First-principles data

| Compound | Symmetry | Case | Functional | Remark | Result | lab value |
|---|---|---|---|---|---|---|
| GeSi2 | C2/m, No. 12 | - | Tersoff (force field) | - | lowest optical-branch frequency at the BZ center (negative for an imaginary mode) 152.5 cm⁻¹ | - |
| AlInN2 | Pmc2_1, No. 26 | - | HSE06@PBE | - | calculated Eg 2.3 eV | Al0.5In0.5N (alloy, wurtzite, P63mc): optical gap 2.56 eV (film, sputtered on sapphire, degenerate n-type 10^20-10^21 cm-3, Burstein-Moss shifted) |
| Ga3P2Sb | I-4m2, No. 119 | - | GGA-PBEsol | - | θD from elastic constants 348.1 K | - |
| SiSn7 | P3m1, No. 156 | biaxial ε∥ = +1.5%, (0001) plane | SCAN | - | elastic strain energy 4.363 meV atom⁻¹; average in-plane stress (tensile positive) 1.403 GPa | - |
| Ca4NbPS8 | C2/m, No. 12 | - | GGA-PBE | - | lowest optical-branch frequency at the BZ center (negative for an imaginary mode) -442.6 cm⁻¹ | - |
| InGaAl2O6 | Pm | - | GGA-PBEsol | - | cell volume per atom 11 Å³/atom | - |
| GaInSeTe | R3m, No. 160 | biaxial ε∥ = +1%, (0001) plane | B3LYP | doubtful: the step to a band edge, which was taken from another method's bands, may not hold here | calculated smallest valence-to-conduction band gap at the same k-point 0.372 eV | - |
| CdTe | - | - | PBE0 | - | calculated smallest valence-to-conduction band gap at the same k-point 1.737 eV | band gap 1.45 eV (298 K) |
| Au3KS2 | C2/m, No. 12 | +2.25% uniaxial deformation along [001], cell otherwise fixed | r²SCAN | - | mean nearest-neighbour distance 2.478 Å; minimum first-shell distance around S 2.308 Å; longest S bond length in the first coordination shell 2.338 Å | - |
| rock salt MgS | Fm-3m, No. 225 | biaxial ε∥ = +1.5%, (001) plane | GGA-PBE | - | elastic strain energy 3.675 meV atom⁻¹; average in-plane stress (tensile positive) 2.134 GPa | - |
| Al2HfO6Sr | P4/mmm, No. 123 | - | SevenNet-l3i5 (machine-learned potential) | - | lowest optical-branch frequency at the BZ center (negative for an imaginary mode) -210.3 cm⁻¹ | - |
| GeHfO6Ta | Imm2, No. 44 | under 15 GPa | LAK | - | density of states within about 0.2 eV of the Fermi energy 0.094 states/eV per atom | - |
| NiIn3 | P4/mmm | - | GGA-PBE | - | mass per unit volume 7.773 g/cm3; mean nearest-neighbour distance 2.854 Å; lattice constant a 3.152 Å; lattice parameter c 8.670 Å; average Ni-site bond length (12 nearest neighbors) 2.888 Å | - |
| Os2CdZn4Ga | R-3m | - | GGA-PBE | - | lattice constant a 4.392 Å; lattice parameter c 21.62 Å; mass per unit volume 11.37 g/cm3; mean nearest-neighbour distance 2.653 Å; minimum first-shell distance around Os 2.625 Å; longest Os bond length in the first coordination shell 3.150 Å | - |
| KLiGe2 | Imm2 | - | GGA-PBEsol | - | orientationally averaged effective hole mass (harmonic average) 0.896 m₀ | - |
| cubic In2O3 | - | biaxial ε∥ = -1%, (001) plane | GGA-PBEsol | - | calculated Eg 1.0 eV | unstrained In2O3 (Ia-3): band gap 2.61 eV (indirect) |